Computed values

Nb2Mo3S7Se3 [Cm] was studied in r2SCAN+D3(BJ), where its density of states within about 0.4 eV of the Fermi level equals 0.240 states/eV per atom.

Sr-site Ca (Ca_Sr) in SrCu2O3 [Pmmn] (1 in 8) was studied in HSE06, where its density of states within about 0.4 eV of the Fermi level equals 0.237 states/eV per atom.

A neutral vacancy on the Rh sublattice (V_Rh) (5-fold site) in La2Rh3ZnP4 [P-4m2] (30-atom cell) was studied in r²SCAN, where its density of states within about 0.4 eV of the Fermi level equals 0.340 states/eV per atom.

Within r²SCAN, P-site Sb (Sb_P) (3-fold site) in In3B2P2As3 [Cm] (1 in 6) is found to have a density of states within about 0.4 eV of the Fermi level of 0.029 states/eV per atom.

Ta2Nb2Mn [I4/mmm] was studied in optB88-vdW, where its density of states within about 0.4 eV of the Fermi level equals 0.846 states/eV per atom.

Within r2SCAN+SOC, Ca-site K (K_Ca) in CaRu2P2 [I4/mmm] (1 in 5) is found to have a density of states within about 0.4 eV of the Fermi level of 0.296 states/eV per atom.

Within LDA, Ni5As [C2/m] is found to have a density of states within about 0.4 eV of the Fermi level of 1.318 states/eV per atom.

Within r2SCAN+rVV10, Pd-site Au (Au_Pd) (site 2 of 4) in Sr4Pd5Zn3 [P-6m2] (1 in 15) is found to have a density of states within about 0.4 eV of the Fermi level of 0.389 states/eV per atom.